First-principles data

When diffusion of interstitial O in TiSi2 [Fddd] (axes a, b, c in order of increasing length, parallel to [100], the fastest direction, 1 bar O2 atmosphere, hypothetical dilute solution without compound formation) is calculated with RPBE + harmonic transition-state theory on rescaled r2SCAN geometries and vibrations (remark: not checked against measurements; reaching this path from the most stable site may cost more; beyond the dilute limit, so only a formal value), the log10 of the permeability in atoms/(m s) (100 °C) is 18.6 and the log10 of the permeability in atoms/(m s) (400 °C) is 18.2. When an O vacancy near the interface of monoclinic HfO2(001) on amorphous SiO2 (1.5 Å into the monoclinic HfO2 from interface 1, total charge 0, reaction: the O vacancy + H2 → 2 H on its cations) is calculated with r2SCAN+rVV10 (remark: one path at one site in one model; the H2 is bound to the site; a doubtful saddle; no saddle lies above both ends; not checked against measurements), the reverse barrier is 1.35 eV. We ran r2SCAN+rVV10 on polar o-ZrO2 with 6.25% of the cations replaced by Gd and 1.56% of the O sites left vacant as compensation (+2% biaxially strained (001) film, disorder represented by a single Zr30Gd2O63 SQS, concerted polarization flip, polar and spacer layers exchanging roles) (remark: this method missed its lab check; the path passes a structure below both polar states; real films switch at far lower fields) and found that its intrinsic coercive field from the path's steepest slope (forward) is 19.3 MV/cm and its intrinsic coercive field from the path's steepest slope (backward) is 18.7 MV/cm. When the Si-Si cleavage step in aqueous OH⁻ etching of the silicon beneath the native oxide (modeled with the Si(OSiH3)3-SiH3 cluster) (associative attack at 1 molar etchant, with 3 more water molecules included explicitly) is calculated with r2SCAN-D4/SMD//B3LYP-D4 (remark: this method missed its lab check; in ωB97M-V/SMD it lies below a neighboring minimum, so is no barrier from that side), the Gibbs energy of the third transition state relative to the separated reactants (H transfer, 25 °C) is -21.8 kJ/mol. We ran r2SCAN-D4//PBE0-D3(BJ) on the gas-phase reaction AlH2(tBu) → AlH2 + tBu (remark: not checked against measurements) and found that its bond dissociation enthalpy at 298 K is 251.2 kJ/mol. We ran r2SCAN on N solute at the Σ3 (111)[1-10] STGB in fcc Rh (1 solute atom per 0.75 nm²) (remark: not checked against measurements; the host has moments that may be an artifact) and found that its free-surface segregation energy from an interstitial site in bulk Rh (negative if bound) (solute at its most stable site on either fracture surface) is -2.22 eV. When the gas-phase dissociative ionization e⁻ + Mo(PF3)5 → Mo(PF3)4 + PF3⁺ + 2 e⁻ is calculated with r2SCAN-D4//ωB97X-D3(BJ) (remark: not checked against measurements), the thermochemical threshold energy at 0 K is 12.73 eV. We ran ωB97M(2)//PBE0-D3(BJ) on the gas-phase reaction AlEt3 + H2S → AlEt2(SH) + C2H6 (remark: not checked against measurements) and found that its reaction enthalpy at 298 K is -133.6 kJ/mol.